Simulation summary

- monoclinic wolframite ScNbO4, neutral oxygen vacancy: r2SCAN with the RPA's correction formation energy of a neutral vacancy of the highest-electronegativity element, including the random phase approximation correction 6.23 eV